DFT results

| Compound | Space group | Theory | Result |
|---|---|---|---|
| PtTe2S6 | C2/m | r2SCAN+rVV10 | electron effective mass mn* (density of states) 1.2 m_e; electron effective density of states (Nc) at room temperature 3.4e+19 cm^-3; CB1–CB2 separation 0.49 eV; hole effective mass mh* 1.1 m_e; m*_DOS,h 3.3 m_e; effective DOS Nv (T = 300 K) 1.5e+20 cm^-3 |
| CrScSi | Pnma, No. 62 | r2SCAN | per-atom electron population of the occupied Sc(3d) states 1.9; occupied Sc 3d band centre relative to EF -1.97 eV; per-atom electron population of the occupied Cr(3d) states 5.0; occupied Cr 3d band centre relative to EF -2.11 eV; per-atom electron population of the occupied Si(3p) states 3.4; occupied Si 3p band centre relative to EF -2.78 eV |
| AsO6RbSe | P312, No. 149 | r2SCAN shifted to the HSE06 gap | refractive index perpendicular to the c axis at 589 nm 1.80; refractive index along the c axis at 589 nm 1.71 |
| AtO2Ta | Cmcm, No. 63 | r2SCAN+rVV10 | conduction-band effective mass along a 0.27 m_e; electron effective mass me* along the c direction 0.42 m_e |
| NiY3Zn3 | Imm2, No. 44 | r2SCAN | Fermi-level DOS projected onto Y 4d orbitals (per eV per Y atom) 1.10; Fermi-level DOS projected onto Ni 3d orbitals (per eV per Ni atom) 0.40; Fermi-level DOS projected onto Zn 3d orbitals (per eV per Zn atom) 0.012 |
| CaO8TeV2 | C2/m, No. 12 | r2SCAN | mean atoms-in-molecules (AIM) charge on Ca 1.67 e; mean atoms-in-molecules (AIM) charge on V 2.25 e; mean atoms-in-molecules (AIM) charge on Te 2.54 e; mean atoms-in-molecules (AIM) charge on O -1.09 e |
| NiP2RuSc | I-4m2, No. 119 | r2SCAN | Ni magnetic moment 0.11 μB; Ru magnetic moment 0.07 μB |
| Ag3Cl6Pu | R-3, No. 148 | r2SCAN+rVV10 | me* (∥ ab) 34 m_e; electron effective mass me* along the c direction 24 m_e |